At the DFT-r2SCAN level, MgRhCu2 in I-4m2, #119 shows a Bader volume averaged over Mg sites of 5.1 Å^3, a Bader volume averaged over Rh sites of 20.2 Å^3 and a Bader volume averaged over Cu sites of 13.9 Å^3.
At the r2SCAN+U level, K2InPuCl6 in P2_1/c, #14 shows a Bader volume averaged over K sites of 22.4 Å^3, a Bader volume averaged over In sites of 31.6 Å^3, a Bader volume averaged over Pu sites of 20.5 Å^3 and a Bader volume averaged over Cl sites of 36.7 Å^3.
At the DFT-r2SCAN level, La3Ni2Al3 in Cmcm, #63 shows a Bader volume averaged over La sites of 24.8 Å^3, a Bader volume averaged over Ni sites of 24.6 Å^3 and a Bader volume averaged over Al sites of 19.0 Å^3.
At the DFT-r2SCAN level, WH in P63/mmc shows a Bader volume averaged over W sites of 14.2 Å^3 and a Bader volume averaged over H sites of 3.3 Å^3.
At the DFT-r2SCAN level, Y6P2TeSe3 in C2/m, #12 shows a Bader volume averaged over Y sites of 16.0 Å^3, a Bader volume averaged over P sites of 31.3 Å^3, a Bader volume averaged over Te sites of 37.6 Å^3 and a Bader volume averaged over Se sites of 32.8 Å^3.
At the DFT-r2SCAN level, La5Ru2Ag in I4/mcm shows a Bader volume averaged over La sites of 26.7 Å^3, a Bader volume averaged over Ru sites of 27.7 Å^3 and a Bader volume averaged over Ag sites of 36.6 Å^3.
According to DFT-r2SCAN, Na4P3 in Cmcm, #63 has a Bader volume averaged over Na sites of 10.2 Å^3 and a Bader volume averaged over P sites of 37.1 Å^3.
According to DFT-r2SCAN, TiTa2Ir9 in P4/mmm, #123 has a Bader volume averaged over Ti sites of 8.4 Å^3, a Bader volume averaged over Ta sites of 11.0 Å^3 and a Bader volume averaged over Ir sites of 16.1 Å^3.
At the DFT-r2SCAN level, LaYAl in P-6m2, #187 shows a Bader volume averaged over La sites of 28.0 Å^3, a Bader volume averaged over Y sites of 20.3 Å^3 and a Bader volume averaged over Al sites of 37.9 Å^3.
At the DFT-r2SCAN level, La3PdC in C2/m, #12 shows a Bader volume averaged over La sites of 27.6 Å^3, a Bader volume averaged over Pd sites of 31.1 Å^3 and a Bader volume averaged over C sites of 19.0 Å^3.
According to r2SCAN+rVV10, SbCl2F5 in P-1, #2 has a Bader volume averaged over Sb sites of 8.5 Å^3, a Bader volume averaged over Cl sites of 29.8 Å^3 and a Bader volume averaged over F sites of 16.2 Å^3.
At the DFT-r2SCAN level, PmBiO4 in C2/c, #15 shows a Bader volume averaged over Pm sites of 15.4 Å^3, a Bader volume averaged over Bi sites of 13.3 Å^3 and a Bader volume averaged over O sites of 13.8 Å^3.
According to DFT-r2SCAN, MgIn8 in I4/mmm has a Bader volume averaged over Mg sites of 9.1 Å^3 and a Bader volume averaged over In sites of 27.4 Å^3.
According to DFT-r2SCAN, ScTaC in Pmmn, #59 has a Bader volume averaged over Sc sites of 13.0 Å^3, a Bader volume averaged over Ta sites of 19.5 Å^3 and a Bader volume averaged over C sites of 13.8 Å^3.
According to r2SCAN+rVV10, Tl3Bi3ZrSe8 in R-3m has a Bader volume averaged over Tl sites of 30.8 Å^3, a Bader volume averaged over Bi sites of 23.6 Å^3, a Bader volume averaged over Zr sites of 14.0 Å^3 and a Bader volume averaged over Se sites of 33.3 Å^3.
At the DFT-r2SCAN level, HfTiSi4 in Amm2, #38 shows a Bader volume averaged over Hf sites of 13.3 Å^3, a Bader volume averaged over Ti sites of 9.9 Å^3 and a Bader volume averaged over Si sites of 17.0 Å^3.
According to DFT-r2SCAN, Bi6ZnO8(SO4)2 in C2 has a Bader volume averaged over Bi sites of 19.4 Å^3, a Bader volume averaged over Zn sites of 9.9 Å^3, a Bader volume averaged over S sites of 3.5 Å^3 and a Bader volume averaged over O sites of 14.3 Å^3.
According to DFT-r2SCAN, FrLiSnF6 in P312, #149 has a Bader volume averaged over Fr sites of 41.8 Å^3, a Bader volume averaged over Li sites of 3.0 Å^3, a Bader volume averaged over Sn sites of 9.4 Å^3 and a Bader volume averaged over F sites of 16.9 Å^3.
According to r2SCAN+rVV10, C14H14ClNO6 in P-1 has a Bader volume averaged over C sites of 8.5 Å^3, a Bader volume averaged over H sites of 5.3 Å^3, a Bader volume averaged over O sites of 15.7 Å^3, a Bader volume averaged over N sites of 13.4 Å^3 and a Bader volume averaged over Cl sites of 29.8 Å^3.
According to r2SCAN+U, SrCoO3 in R-3m has a Bader volume averaged over Sr sites of 14.9 Å^3, a Bader volume averaged over Co sites of 6.8 Å^3 and a Bader volume averaged over O sites of 11.5 Å^3.
According to DFT-r2SCAN, Au12In3Sn in Pmm2 has a Bader volume averaged over Au sites of 19.5 Å^3, a Bader volume averaged over In sites of 15.3 Å^3 and a Bader volume averaged over Sn sites of 17.3 Å^3.
At the r2SCAN+rVV10 level, Tl3ScS3 in P2_1/m, #11 shows a Bader volume averaged over Tl sites of 31.1 Å^3, a Bader volume averaged over Sc sites of 10.2 Å^3 and a Bader volume averaged over S sites of 26.4 Å^3.
At the DFT-r2SCAN level, ScRuPdGa in F-43m, #216 shows a Bader volume averaged over Sc sites of 9.5 Å^3, a Bader volume averaged over Ru sites of 19.2 Å^3, a Bader volume averaged over Pd sites of 18.5 Å^3 and a Bader volume averaged over Ga sites of 13.3 Å^3.
According to r2SCAN+rVV10, NaPbCl3 in Cmcm, #63 has a Bader volume averaged over Na sites of 10.1 Å^3, a Bader volume averaged over Pb sites of 23.7 Å^3 and a Bader volume averaged over Cl sites of 33.1 Å^3.
At the DFT-r2SCAN level, NpHS in P-6m2, #187 shows a Bader volume averaged over Np sites of 19.3 Å^3, a Bader volume averaged over H sites of 6.8 Å^3 and a Bader volume averaged over S sites of 23.7 Å^3.
According to r2SCAN+rVV10, Cs4Ti3S14 in C2/c, #15 has a Bader volume averaged over Cs sites of 36.9 Å^3, a Bader volume averaged over Ti sites of 8.9 Å^3 and a Bader volume averaged over S sites of 27.5 Å^3.
At the DFT-r2SCAN level, Sc3NiSi3 in C2/m, #12 shows a Bader volume averaged over Sc sites of 11.4 Å^3, a Bader volume averaged over Ni sites of 15.7 Å^3 and a Bader volume averaged over Si sites of 22.3 Å^3.
At the DFT-r2SCAN level, Heusler-type trimanganese silicide shows a Bader volume averaged over Mn sites of 10.7 Å^3 and a Bader volume averaged over Si sites of 13.0 Å^3.
At the DFT-r2SCAN level, Mn3Rh2Se8 in C2/m shows a Bader volume averaged over Mn sites of 11.0 Å^3, a Bader volume averaged over Rh sites of 15.4 Å^3 and a Bader volume averaged over Se sites of 27.4 Å^3.
According to DFT-r2SCAN, MgFeRhPt in F-43m, #216 has a Bader volume averaged over Mg sites of 4.8 Å^3, a Bader volume averaged over Fe sites of 10.7 Å^3, a Bader volume averaged over Rh sites of 19.1 Å^3 and a Bader volume averaged over Pt sites of 22.6 Å^3.
At the r2SCAN+rVV10 level, Ba4TeSeI2 in P2/m shows a Bader volume averaged over Ba sites of 30.6 Å^3, a Bader volume averaged over Te sites of 52.9 Å^3, a Bader volume averaged over Se sites of 43.7 Å^3 and a Bader volume averaged over I sites of 52.3 Å^3.
According to r2SCAN+rVV10, C3H11ClNOP in P-1, #2 has a Bader volume averaged over C sites of 12.0 Å^3, a Bader volume averaged over H sites of 5.3 Å^3, a Bader volume averaged over P sites of 5.0 Å^3, a Bader volume averaged over O sites of 20.5 Å^3, a Bader volume averaged over N sites of 13.4 Å^3 and a Bader volume averaged over Cl sites of 36.0 Å^3.